Compound  System  Method  Remark  Result
charge-compensated Al/Y co-doped polar orthorhombic HfO<sub>2</sub> (Pca2_1) with Al on 6.25% and Y on 6.25% of cation sites and vacancies on 3.12% of O sites  stress-free, one quasi-random Hf28Al2Y2O62 cell  HSE06 on r2SCAN+rVV10 geometries  not checked against measurements; the polar phase is strongly distorted  calculated bandgap (counting any defect levels) 5.77 eV
N-doped tetragonal (P42/nmc) HfO<sub>2</sub> with N on 3.12% of anion sites and charge-compensating O vacancies on 1.56% of O sites  stress-free, Hf32O61N2 cell  r2SCAN+rVV10  not checked against measurements; the tetragonal cell is distorted, and is tetragonal only on average  calculated bandgap (counting any defect levels) 4.40 eV
t-Hf<sub>0.5</sub>Zr<sub>0.5</sub>O<sub>2</sub> (space group P42/nmc) co-doped with 6.25% La and 6.25% Al on cation sites plus 3.12% compensating V_O per O site  stress-free, one quasi-random Hf14Zr14La2Al2O62 cell  r2SCAN+rVV10  not checked against measurements; the tetragonal cell is distorted, and is tetragonal only on average  calculated bandgap (counting any defect levels) 4.43 eV
Y/Nb co-substituted ZrO<sub>2</sub> (monoclinic, P21/c) with cation fractions of 6.25% and 6.25%, respectively  stress-free, one quasi-random Zr28Y2Nb2O64 cell  LDA  not checked against measurements  calculated bandgap (counting any defect levels) 3.12 eV
wurtzite GaN with Sc on 8.33% of the cation sites  (0001) film at +1% biaxial strain, one quasi-random Ga44Sc4N48 cell  HSE06 on r2SCAN+rVV10 geometries  this method missed its lab check  calculated bandgap (counting any defect levels) 3.28 eV
monolayer NbOBr<sub>2</sub> in the NbOI<sub>2</sub> structure  at -2% biaxial strain, relaxed from a polar start  r2SCAN+rVV10  not checked against measurements; it has no polar well  calculated bandgap 1.12 eV
wz-AlN with a cation-site Sc concentration of 37.5%  stress-free, one quasi-random Al30Sc18N48 cell, uniform polarization reversal through the layered hexagonal structure  HSE06 on r2SCAN+rVV10 geometries  -  calculated bandgap (at the transition state) 2.86 eV
polar orthorhombic (Pca21) HfO<sub>2</sub> with Pb on 3.12% of the cation sites and compensating vacancies on 1.56% of the O sites  stress-free, one quasi-random Hf31PbO63 cell  HSE06 on r2SCAN+rVV10 geometries  not checked against measurements  calculated bandgap (counting any defect levels) 4.30 eV
polar orthorhombic (Pca21) Hf0.5Zr0.5O2 with Pb on 3.12% of the cation sites and compensating vacancies on 1.56% of the O sites  stress-free, one quasi-random Zr16Hf15PbO63 cell  HSE06 on r2SCAN+rVV10 geometries  not checked against measurements  calculated bandgap (counting any defect levels) 4.26 eV
polar orthorhombic (Pca21) Hf<sub>0.5</sub>Zr<sub>0.5</sub>O<sub>2</sub> with Sr on 3.12% of the cation sites and compensating vacancies on 1.56% of the O sites  (111) film at -3% biaxial strain, one quasi-random Zr16Hf15SrO63 cell  r2SCAN  not checked against measurements  calculated bandgap (counting any defect levels) 4.14 eV
ZrO<sub>2</sub>, tetragonal, S.G. P42/nmc, 6.25% of cation sites occupied by Ti  clamped to the polar phase's (111) plane at +3% biaxial strain, in its own lowest orientation, one quasi-random Zr30Ti2O64 cell  HSE06 on r2SCAN+rVV10 geometries  not checked against measurements; the tetragonal cell is distorted, and is tetragonal only on average  calculated bandgap (counting any defect levels) 5.13 eV
Ge-doped wurtzite Zn<sub>0.67</sub>Mg<sub>0.33</sub>O with Ge on 2.08% of cation sites and charge-compensating vacancies on 2.08% of cation sites  stress-free, one quasi-random Zn30Mg16GeO48 cell  r2SCAN  the same calculation in HSE06 missed its lab check  calculated bandgap (counting any defect levels) 1.69 eV
Ca-doped wurtzite GaN with 12.5% cation substitution and compensating N vacancies on 4.17% of N sites  stress-free, one quasi-random Ga42Ca6N46 cell  PBEsol  the same calculation in HSE06 missed its lab check  calculated bandgap (counting any defect levels) 0.21 eV
polar orthorhombic (Pca21) HfO<sub>2</sub> with Ba on 3.12% of the cation sites and compensating vacancies on 1.56% of the O sites  (111) film at -3% biaxial strain, one quasi-random Hf31BaO63 cell  HSE06 on r2SCAN+rVV10 geometries  not checked against measurements  calculated bandgap (counting any defect levels) 5.49 eV
perovskite CaTiO3 with 1 N for O and 1 F for O in 8 formula units  lowest arrangement found, stress-free, space group P1  HSE06 on r2SCAN+rVV10 geometries  not checked against measurements  calculated bandgap 3.58 eV
tetragonal (P42/nmc) ZrO2 with Gd on 6.25% of the cation sites and compensating vacancies on 1.56% of the O sites  clamped to the polar phase's (001) plane at 0% biaxial strain, in its own lowest orientation, one quasi-random Zr30Gd2O63 cell  HSE06 on r2SCAN+rVV10 geometries  not checked against measurements; 4f levels left out  calculated bandgap (counting any defect levels) 5.64 eV
rutile-type TiO<sub>2</sub>  (111) film at -0.5% biaxial strain, space group C2/m  LDA  not checked against measurements  calculated bandgap 1.84 eV
monoclinic (P21/c) HfO<sub>2</sub> with V on 3.12% of cation sites and N on 1.56% of anion sites  stress-free, one quasi-random Hf31VO63N cell  HSE06 on r2SCAN+rVV10 geometries  not checked against measurements  calculated bandgap (counting any defect levels) 3.85 eV
wz-GaN with a cation-site Y concentration of 33.3%  (0001) film at +2% biaxial strain, one quasi-random Ga32Y16N48 cell, lowest unconstrained path found for polarization reversal in 48 formula units  HSE06 on r2SCAN+rVV10 geometries  -  calculated bandgap (at the transition state) 2.55 eV
h-BN-like GaN with 33.3% La substitution on the cation sublattice, layers constrained to be planar  clamped to the wurtzite phase's (0001) plane at +1% biaxial strain, one quasi-random Ga32La16N48 cell  r2SCAN+rVV10  the same calculation in HSE06 missed its lab check  calculated bandgap (counting any defect levels) 1.11 eV
polar o-phase (Pca21) HfO<sub>2</sub> containing uncompensated O vacancies at a site concentration of 3.12%  stress-free, Hf32O62 cell  HSE06  not checked against measurements  calculated bandgap (counting any defect levels) 2.13 eV
zincblende GaN with 37.5% Sc cation substitution  stress-free, one quasi-random Ga30Sc18N48 cell  HSE06 on r2SCAN+rVV10 geometries  this method missed its lab check  calculated bandgap (counting any defect levels) 3.82 eV
polar orthorhombic (Pca21) Hf<sub>0.5</sub>Zr<sub>0.5</sub>O<sub>2</sub> with Mg on 3.12% of the cation sites and compensating vacancies on 1.56% of the O sites  (001) film at +2% biaxial strain, one quasi-random Zr16Hf15MgO63 cell, uniform polarization reversal with oxygen crossing the cation planes, through Pbcm  HSE06 on r2SCAN+rVV10 geometries  -  calculated bandgap (at the transition state) 4.80 eV
bilayer α-In<sub>2</sub>Se<sub>3</sub> with AbBcA BaCcB stacking (tetrahedral sides facing away from each other)  under a vertical pressure of 8 GPa, sites lettered from the bottom, anions in capitals  HSE06 on r2SCAN+rVV10 geometries  not checked against measurements; a layer's own planes slip at some shifts, so it may keep its form only by symmetry; the stacking is a saddle in r2SCAN+rVV10 once the layers' own planes may shear  calculated bandgap 0.82 eV
polar orthorhombic (Pca21) HfO<sub>2</sub> with In on 6.25% of the cation sites and compensating vacancies on 1.56% of the O sites  (001) film at 0% biaxial strain, one quasi-random Hf30In2O63 cell  HSE06 on r2SCAN+rVV10 geometries  not checked against measurements  calculated bandgap (counting any defect levels) 5.08 eV
Ca/Hf co-substituted wurtzite Al<sub>0.67</sub>Sc<sub>0.33</sub>N with cation-site fractions of 2.08% Ca and 2.08% Hf  stress-free, one quasi-random Al30Sc16HfCaN48 cell  HSE06  this method missed its lab check  calculated bandgap (counting any defect levels) 4.67 eV
superlattice built from repeated rutile TiO<sub>2</sub>/ZrO<sub>2</sub> (110) bilayers  1 and 3 cation planes in turn, stress-free, space group Pm  HSE06 on r2SCAN+rVV10 geometries  not checked against measurements  calculated bandgap 4.23 eV
a 5-layer stack of WS2 in AbA BcB CaC BcB CaC stacking  sites lettered from the bottom, anions in capitals  rev-vdW-DF2 with spin-orbit coupling  not checked against measurements  calculated bandgap 0.95 eV
Ba-doped m-Hf<sub>0.5</sub>Zr<sub>0.5</sub>O<sub>2</sub> (P21/c), 3.12 cat% Ba, with 1.56% compensating O vacancies  clamped to the polar phase's (001) plane at -3% biaxial strain, in its own lowest orientation, one quasi-random Zr16Hf15BaO63 cell  r2SCAN+rVV10  not checked against measurements  calculated bandgap (counting any defect levels) 4.21 eV
PtS<sub>2</sub>/α-In<sub>2</sub>Se<sub>3</sub> heterostructure (monolayer on polar monolayer)  2×2 on √3×√3 cells, rotated by 30°, the polar layer strained to fit, the polar layer's dipole towards PtS2, which lies on its fourfold side  r2SCAN+rVV10  not checked against measurements  calculated bandgap 0.88 eV
anatase TiO<sub>2</sub> supercell of 16 formula units with 1 Al and 1 V substituting for Ti  lowest arrangement found, stress-free, space group P1  HSE06 on r2SCAN+rVV10 geometries  not checked against measurements  calculated bandgap 3.23 eV
tetragonal (P42/nmc) Hf0.25Zr0.75O2 with uncompensated vacancies on 6.25% of the O sites  stress-free, one quasi-random Zr24Hf8O60 cell  HSE06 on r2SCAN+rVV10 geometries  not checked against measurements  calculated bandgap (counting any defect levels) 1.50 eV